First-principles data

[transition-state theory on rev-vdW-DF2//r2SCAN+rVV10] a-SiO2 with a surface fluorine concentration of 4.1 at./nm², etch step (*O)2SiF2 + HF(g) + NH3(g) → (*O)SiF3 + *OH + NH3(g) (HF breaking the Si-O back bond, with NH3 as the proton's relay; once the site has reacted with 1 HF), site: Si, initial bonds: F 1.56 Å, F 1.57 Å, O 1.60 Å, O 1.60 Å, bond broken: 1.60 Å, cell area: 1.45 nm² (remark: r2SCAN+rVV10 missed its lab check on barriers; one patch of a glass that a learned potential made; one site of one small amorphous model; the products lie above the transition state; the surface is metastable, as it has a lower form): log₁₀ k, k in s⁻¹, for crossing the barrier from an intermediate at 25 °C = 10.6, log₁₀ k, k in s⁻¹, for crossing the barrier from an intermediate at 250 °C = 11.9